compound	space group	system	method	remark	result
In₅CuSe₈	F-43m, #216	-	r2SCAN meta-GGA	-	DOS within ~0.4 eV of E_F 0.269 states/eV per atom
SnHfPb₂O₆	P4/mmm, #123	under 2.5 GPa pressure	DFT (PBE)	doubtful	hole effective mass (harmonic mean over directions) 1.671 mₑ